Calculated properties

When a neutral vacant oxygen site (Va_O) (next to 1 Cd, 1 Mg and 2 Zn) in MgCdZnO3 [No. 4] (24 atoms/cell) is calculated with PBEsol, the average outward movement of the atoms coordinating the defect site is -0.039 Å and the maximum displacement of a host atom from its unrelaxed position is 0.729 Å.
We ran PBEsol on Ag3Zn3Sn2 [No. 6] (biaxially strained by -0.5% in the ordered crystal's own (010) plane) and found that its cell length a is 5.566 Å, its lattice constant b is 4.316 Å and its c is 6.093 Å.
We ran r²SCAN+rVV10 on the (10-10) facet of ordered Mg0.5Zn0.5Se [No. 166] (film 6.6 angstroms in thickness) and found that its EA is 4.46 eV.
When Zn2Cd3S4Te [No. 119] is calculated with AM05 (remark: doubtful: the gap is so narrow that the bands may be inverted), the average electron effective mass is 0.10 m_0.
When a neutral vacant germanium site (Va_Ge) in a sheet of GeSe2 (36-atom simulation cell, Se-rich chemical potentials) is calculated with PET-MAD-S 1.6 (machine-learned potential), the defect formation energy is 2.14 eV.
When the (010) surface of FeNiB2 [Pmc21] (3.9 Å film) is calculated with r²SCAN (remark: doubtful), the near-Fermi-level density of states (DOS, window half-width ≈ 0.2 eV) is 0.977 states/eV per atom.
When a sheet of BiSbSeTe2 [No. 12] (thickness 1 layer) is calculated with HSE06@PBE, the calculated band gap E_g is 1.18 eV.
We ran HSE06@PBE on the (11-20) surface of MgZnO2 [P3m1] (6.5 Å film) and found that its EA is 3.27 eV.
When NbWS2Te2 [No. 156] is calculated with PBE+D3(BJ), the cell length a is 3.391 Å and the c is 12.88 Å.
We ran PBE on the (001) facet of WMo2 [No. 69] (film 6.7 angstroms in thickness) (remark: doubtful: it includes the strain energy of another functional's geometry) and found that its specific surface energy is 2.90 J m-2.
We ran HSE06@PBE on a (110) film of InAs (about 9 Å thick, with Sb for the outermost As) and found that its ionization potential (IP) is 4.71 eV.
When the (001) facet of rutile HfO2 (film 6.4 angstroms in thickness) is calculated with LDA, the EA is 2.79 eV. In experiments on HfO2 (phase not stated), the electron affinity is 2.5 eV.
When the (11-20) facet of ferroelectric LiTaO3 (film 10.4 angstroms in thickness) is calculated with PBEsol, the ionization potential (IP) is 6.70 eV.
When Rb2AlGaO4 [No. 119] is calculated with LDA (remark: doubtful: it includes the strain energy of another functional's geometry), the mixing energy relative to RbAlO2 and RbGaO2 in the Fd-3m structure is -3.585 meV per atom.
We ran PBE on Mn3Ir [No. 194] and found that its mean atomic volume is 11.7 Å3/atom.
When antimony substituting for silicon (Sb_Si) (next to 4 Ni, 1 Pd, 1 Pt and 4 Si) in PtPd2NiSi4 [No. 99] (-2.4% equibiaxial strain parallel to (001), Sb doping level 12.5%) is calculated with LDA, the near-Fermi-level density of states (DOS, window half-width ≈ 0.4 eV) is 0.296 states/eV per atom.
We ran HSE06 on a sheet of ordered WS1.5Se0.5 [No. 8] (2 monolayers) and found that its calculated minimum direct band gap is 2.097 eV.
When the (110) facet of Zn2SiO4 phase II (film 9.9 angstroms in thickness) is calculated with rigid-ion Morse (force field), the specific surface energy is 1.41 J m-2.
When the (100) facet of Hf2PbSi [No. 31] (film 4.0 angstroms in thickness) is calculated with PBEsol (remark: doubtful: it includes the strain energy of another functional's geometry), the specific surface energy is 1.34 J m-2.
We ran SevenNet-0+D3(BJ) (machine-learned potential) on neutral lithium at an interstitial site (Li_i) in cubic BAs (54-atom simulation cell, B-rich chemical potentials) and found that its defect formation energy is -0.15 eV.
We ran PBEsol on ordered Sn0.25Si0.75C [No. 215] (remark: doubtful: it includes the strain energy of another functional's geometry) and found that its mixing energy relative to SiC and SnC in the F-43m structure is 90.74 meV per atom.
When a (110) film of Na2Se (about 10 Å thick, with Li for the outermost Na) is calculated with HSE06@PBE, the ionization potential (IP) is 5.91 eV.
When MgHgSeTe [R3m] is calculated with PBE (remark: doubtful: so small a gap may close between the k-points), the calculated band gap E_g is 0.03 eV.
We ran PBE on the (100) facet of Ca3GaAl2Sb [No. 44] (film 10.8 angstroms in thickness) and found that its vacuum work function is 3.49 eV.